Computed values

With DFT-PBEsol, we obtain for Mg2Zn2CdSe4Te in Cm an enthalpy of formation of -0.75 eV per atom.
Calculations on AgLi2AsS4 in I-42m, no. 121 with r2SCAN+rVV10 yield an enthalpy of formation of -0.74 eV per atom.
With DFT-PBEsol, we obtain for La6SbBi3As2 in C2, no. 5 an enthalpy of formation of -1.23 eV per atom.
With RPA@r2SCAN, we obtain for NiZnMg2O4 in Cmmm, no. 65 (remark: not the ground state) an enthalpy of formation of -2.22 eV per atom.